Simulation summary

t-Hf<sub>0.5</sub>Zr<sub>0.5</sub>O<sub>2</sub> (101) slab in vacuum (P42/nmc, 6 cation layers), indexed on a 3.6 × 3.6 × 5.2 Å cell, Hf and Zr in alternate planes, with 2 H2O taken up on each face, doped with 1 Ti for Hf per 45 Å² cell, dopants in the middle layers / r2SCAN+rVV10 (remark: not checked against measurements; the doped film is only metastable; sensitive to the arrangement of H; the k-mesh can miss a band edge) / IE at the face with the higher vacuum level in the undoped film 6.89 eV / ionization potential, face with the lower vacuum level before doping 6.61 eV / electron affinity at the face with the higher vacuum level before doping 3.47 eV / EA of the face with the lower vacuum level before doping 3.19 eV / theoretical band gap E<sub>g</sub> (counting any surface states) 3.42 eV
GaSb (space group F-43m) doped with 2.7×10²⁰ cm⁻³ C occupying 1.56% of the Sb sublattice, periodic array of neutral dopants, at the undoped r2SCAN+rVV10 lattice, no spin-orbit coupling / TASK on r2SCAN geometries (remark: the same calculation in HSE06 missed its lab check) / theoretical shift in band-gap energy when the undoped host is given as many holes, balanced by a uniform negative background charge 0.000 eV / increase in the absorption threshold energy on adding the same number of holes to the undoped host in jellium 0.321 eV / hole effective mass from the plasma frequency (undoped host in jellium, same p) 0.293 mₑ / ħω_p (unscreened, undoped host with jellium background, equal hole density) 1.14 eV
monoclinic HfO2 [P21/c], N on O's site next to a vacancy of O, on the O site with 4 Hf neighbours at a mean 2.20 Å and the O site with 4 Hf neighbours at a mean 2.20 Å, net spin 1 μB at charge 0 and 0 μB at charge -1, in a metastable form at charge 0 / HISS (remark: such barriers missed their lab check, and real ones can be far lower) / classical electron trapping barrier from configuration-coordinate potential energy curves, defect charge 0 before capture 0.23 eV / electron capture barrier from Marcus theory (initial charge state 0) 0.21 eV
cubic Sc2O3 [Ia-3], interstitial Si, with the pure elements as reservoirs / hybrid DFT (HSE06) (remark: a lower state may be missing; not checked against measurements) / defect formation energy ΔH<sub>D</sub>,q (q = +1, E<sub>F</sub> = E<sub>V</sub>) 1.46 eV
gaseous V(NtBu)Br3, name: tribromo(tert-butylimido)vanadium / binary-encounter-Bethe (BEB) theory on G0W0 levels//ωB97X-D3(BJ) (remark: not checked against measurements) / electron-impact TICS at 70 eV 29.5 Å² / electron-impact TICS at 100 eV 28.3 Å² / electron-impact TICS at 200 eV 22.0 Å² / electron-impact TICS at 500 eV 12.7 Å² / electron-impact TICS at 1000 eV 7.68 Å²
cubic zinc(II) selenide, Se-site N (N<sub>Se</sub>), charge -1, atom: Se with 4 Zn at 2.44 to 2.55 Å, 3.9 Å from the defect / r2SCAN ΔSCF (remark: such values missed their lab check, which had only other elements) / Se 3d XPS chemical shift relative to the defect-free host -0.42 eV / initial-state Se 3d binding-energy shift with respect to the pristine crystal -0.40 eV / final-state relaxation contribution to the Se 3d BE shift from the perfect-lattice value -0.02 eV
amorphous In-Ga-Zn-O (In:Ga:Zn = 3:1:1), O atom (bonded to 2 In and 1 Ga; 3.10 Å from the defect) at interstitial H (charge -1; as a hydroxyl; nearest metals Ga at 2.5 Å, In at 2.7 Å, Ga at 2.7 Å, In at 2.9 Å and Ga at 3.1 Å) / LAK on r2SCAN geometries (remark: such values missed their lab check; a learned potential made the glass; it may ionize in a larger cell; metals trap two of the electrons, and in HSE06 such forms are almost never as stable as charge +1; includes a lasting rearrangement of the glass) / oxygen-17 quadrupolar coupling C_Q 3.76 MHz
HfO2/SiO2 on Si(001), Si atom (bonded to 4 O at 1.60 to 1.63 Å; 3.9 Å from the defect's centre; 1.7 Å into the amorphous SiO2 from the SiO2/HfO2 interface nearest the channel's upper face) at interstitial O (charge 0; 1.1 Å into the amorphous SiO2 from the Si/SiO2 interface at the channel's upper face) in a stack / PBEsol ΔSCF on HSE06 geometries (remark: atoms' shifts narrowly missed their lab check; one small model of the interface; atoms move off their sites; the frozen core made Si's shifts 12% too large in test molecules; includes this model's interface dipole) / ΔBE(Si 2p) vs. the interior mean of defect-free Si 3.07 eV / initial-state (IS) core-level shift ΔE<sub>IS</sub> of Si 2p, with the mean binding energy inside the defect-free silicon taken as zero 1.06 eV / Si 2p BE shift due to core-hole screening, relative to the mean line inside the Si in the absence of the defect 2.01 eV
hexagonal lanthanum(III) oxide [#164], Hf-Zr pair (Hf<sub>La</sub>–Zr<sub>La</sub>), charge +1, spin 1/2, about Cs symmetry, nucleus: La with 7 O at 2.38 to 2.89 Å, 3.49 Å from the atom with the most spin, mean of 2 alike / PBEsol on HSE06 geometries (remark: this charge is never the stable one) / net unpaired spin inside the atomic Voronoi polyhedron 0.097 electrons
alpha-Al2O3 [R-3c], Y on Al's site next to Zr on Al's site, charge -1, spin 1, about C1 symmetry, nucleus: Zr with 6 O at 2.09 to 2.22 Å, part of the defect and with the most spin / PBEsol on HSE06 geometries / net unpaired spin inside the atomic Voronoi polyhedron 1.016 electrons
unsupported (101) nanosheet comprising 8 cationic layers of orthorhombic Pca21-ZrO<sub>2</sub>, polar axis c, with 1 HCl taken up on each face per 37 Å² cell, faces named by its polarization as cut / r2SCAN+rVV10 (remark: not checked against measurements; the film left that phase as it relaxed, and what it became depends on the search) / surface excess stress per side of the slab, parallel to the 5.06 Å cell axis (negative if compressive) -3.53 N/m / half the slab's total excess 2D stress perpendicular to the 5.06 Å lattice vector (tensile positive) 0.76 N/m / absolute excess shear stress per surface along the 5.06 Å lattice vector 0.62 N/m
HZO [#7], C-Ga pair (C<sub>O</sub>–Ga<sub>Hf</sub>), polar orthorhombic phase, Hf and Zr in alternate (001) planes, charge 0, spin 1/2, on the O site with 2 Hf and 1 Zr at a mean 2.11 Å, about C1 symmetry, nucleus: Zr with 7 O at 2.08 to 2.24 Å, 3.1 Å from the atom with the most spin / r2SCAN on HSE06 geometries (remark: this charge is never the stable one; the isotropic part is numerically unsure by about 3 MHz; the isotropic part lacks core polarization; in a test radical the isotropic part was over 25% off the all-electron value) / isotropic ⁹¹Zr HFCC -13.2 MHz
(101)-oriented alpha-cristobalite SiO<sub>2</sub> with 4.9 Q3 Si-OH surface sites per nm², band of the symmetric Si-C stretch of CH3 bonded to Si (mixed with the symmetric Si-O stretch of O bonded to two Si; one mode per cell) at the reacting site before the step O-SiMe3* + SiCl4 → O-SiCl3* + SiMe3Cl (earlier: SiMe3(NMe2) binds at O-H and loses NMe2 as HNMe2), 1.6 nm² cell / DFT (PBEsol) (remark: not checked against measurements; less sure, as it couples to atoms that were held; rough, from few k-points) / IR band intensity per simulation cell (sum over both field directions parallel to the surface) 1.7 km/mol
oxygen vacancy near the interface of (0001)-oriented GaN with Al<sub>2</sub>SiO<sub>5</sub>, 1.1 Å into the amorphous Al2SiO5 from interface 2, the N face, (000-1), of GaN against Al2SiO5 / hybrid DFT (HSE06) (remark: one site in one model; a metastable level; this method missed its lab check) / (+1/0) charge transition level above the VBM of GaN 1.83 eV
amorphous InGaZnO4, reaction Zn-O + CH3OH → Zn-OCH3 + H-O of one molecule with one Zn-O bond, at one 2.05 Å bond picked for a low transition state, with the attacked Zn bonded to 4 O, and the leaving O to 2 Ga and 2 Zn at angles of 99°, 113° and 126° to the bond, before the molecule comes / r2SCAN+rVV10 (remark: a learned potential made the glass) / QTAIM charge of the attacked Zn center 1.31 e / net Bader charge on the departing O -1.29 e
monoclinic gallia, Ga-site Pd (Pd<sub>Ga</sub>), charge 0, spin 1/2, on the Ga site with 6 O at a mean 2.00 Å, about C1 symmetry, nucleus: O with 3 Ga at 1.88 to 2.13 Å and 1 Pd at 2.00 Å, 2.0 Å from the atom with the most spin / PBEsol on HSE06 geometries / isotropic part of the ¹⁷O hyperfine tensor -10.2 MHz / A<sub>dip</sub>(¹⁷O) (A∥ = A<sub>iso</sub> + 2A_dip) -2.92 MHz / net unpaired spin inside the atomic Voronoi polyhedron 0.013 electrons
hafnon (hafnium orthosilicate), F-vacancy pair (F<sub>O</sub>–Vac<sub>Hf</sub>), charge -1, C1 symmetry, further mode above the host's phonon bands: the only one, largest on an O with 1 Si and 1 Hf as neighbours / DFT (r2SCAN) / harm. freq. 1150 cm-1
bare Re(0001) surface, etch step CCl4(g) → CCl3 (on 2 Re) + Cl (on 3 Re), where the CCl3 is held only through its Cl, with no bond from its C to the surface (CCl4 breaking its C-Cl bond), 1.05 nm² cell / rev-vdW-DF2//r2SCAN+rVV10 (remark: not checked against measurements) / ΔE of the same dissociation (separated reactants → most stable product found, not necessarily bonded as written) -3.43 eV
H-covered Ge(110) with one adatom bound to each topmost Ge, etch step (*Ge)(*GeH)2GeH + HCl(g) → (*GeH)2GeHCl + *GeH (HCl breaking the Ge-Ge back bond), 1.36 nm² cell / rev-vdW-DF2//r2SCAN+rVV10 (remark: not checked against measurements) / initial-state adsorption energy E<sub>ad</sub> (negative for binding) -0.15 eV / ΔE<sub>rxn</sub> from isolated reactants to product -0.10 eV
amorphous oxide of In and Ga in the atomic ratio 1:5, In atom (bonded to 5 O; to 4 O without the defect; 3.99 Å from the defect) at interstitial H (charge -1; as H on metal; nearest metals Ga at 1.7 Å, In at 1.8 Å, Ga at 2.3 Å, In at 2.8 Å and Ga at 3.6 Å) / DFT (r2SCAN) (remark: such values missed their lab check, which had only other elements; a learned potential made the glass; usually not the lowest form at this charge) / ¹¹⁵In quadrupole coupling C_Q (eQV_zz/h) 253 MHz / quadrupolar asymmetry parameter η<sub>Q</sub> 0.84
InAs(001)-β2(2×4), clean, reaction Sb(CH3)3(g) → Sb(CH3)2* + CH3* (dissociative adsorption) at the two atoms of one dimer (bare As and bare As), the dimer is a top one, 2.96 nm² cell / rev-vdW-DF2//r2SCAN+rVV10 (remark: not checked against measurements) / reaction energy at the most stable site found, from separated reactants to product -0.42 eV
cobalt monosilicide [#198], random distribution of interstitial nitrogen, 6.2 per 100 lattice sites, begun with parallel moments, atoms at rest, averaged over directions / PBEsol + Kubo-Greenwood (remark: not checked against measurements; unreliable and perhaps mostly an artifact, as the method gives even the perfect crystal a sizable resistivity; the host has few or slow carriers, so it may be off severalfold) / spin-resolved residual resistivity for spin aligned with the starting magnetization 800 μΩ cm / ρ<sub>0</sub>↓ (↓ = spin antiparallel to the starting moments) 800 μΩ cm
gas-phase oxidative addition Rh(C2H4)(acac) + N2H4 → Rh(C2H4)(acac)(NH2)2, acac: acetylacetonate / transition-state theory with Eckart tunneling on ωB97M-V//ωB97X-D3(BJ) (remark: this method missed its lab check on rates; spin-contaminated; may be far slower at low pressure) / log10 k at 100 °C (high-pressure limit, k in cm³ molecule⁻¹ s⁻¹) -22.2 / log10 k at 200 °C (high-pressure limit, k in cm³ molecule⁻¹ s⁻¹) -20.7 / log10 k at 300 °C (high-pressure limit, k in cm³ molecule⁻¹ s⁻¹) -19.5 / log10 k at 400 °C (high-pressure limit, k in cm³ molecule⁻¹ s⁻¹) -18.7
zinc-assisted abstraction MoI<sub>4</sub>* + Zn* → MoI<sub>3</sub>* + ZnI* on Mo(110) precovered with 14.3 Zn per nm², 1.12 nm² cell / rev-vdW-DF2 (remark: this method missed its lab check on clean surfaces' barriers; the path's real top is probably higher; only an estimate, as no saddle converged) / transition-state energy relative to the separately adsorbed reactants 0.37 eV